Simulation summary

Q: What does HSE give for Li on Zn's site in InGaZnO4 (P2/m) (Ga and Zn ordered in rows, charge 0, spin 1/2, about C1 symmetry, nucleus: In with 6 O at 2.14 to 2.26 Å, 3.11 Å from the atom with the most spin) (remark: the isotropic part lacks core polarization)?
A: The A(¹¹⁵In) principal value (smallest in magnitude) is -14.8 MHz, the intermediate-magnitude principal value of the ¹¹⁵In hyperfine tensor is -15.1 MHz and the ¹¹⁵In HFC tensor principal value of greatest magnitude is -16.5 MHz.